First-principles data

Formula  Space group  Theory  E$_{form}$ [eV per atom]
PdPtAu$_{14}$  Amm2  DFT-r2SCAN  -0.01
Sc2Mn4Zn3C3  C2/c  DFT-r2SCAN  -0.33
SmY$_3$V$_4$O$_{16}$  C222  DFT-r2SCAN  -3.29
La$_2$Fe$_2$P$_2$N  C2/m  DFT-r2SCAN  -1.11
TlLa4Cl5  C2/m  r2SCAN+rVV10  -1.97
Ni5IrZn6  Cmmm  DFT-r2SCAN  -0.25
TiTaCu2Si4  P4mm  DFT-r2SCAN  -0.41
C$_{16}$H$_{19}$BrN$_2$O  P$\bar{1}$  r2SCAN+rVV10  -0.12
LaFe$_2$Al$_3$  Cmcm  DFT-r2SCAN  -0.33
Ca$_3$CeTh$_2$P$_6$  C2/m  r2SCAN+rVV10  -1.59
CaMg14Ti  Pm  DFT-r2SCAN  0.06
Zr$_2$PdAu$_3$Al$_2$  P3m1  DFT-r2SCAN  -0.68
Mg$_4$Rh$_2$In$_3$  C2/m  DFT-r2SCAN  -0.38
Y2NiRu  P4/mmm  DFT-r2SCAN  -0.35
Sr3Au9Sn2  Immm  DFT-r2SCAN  -0.56
RhAu3Zn7  Cmcm  DFT-r2SCAN  -0.21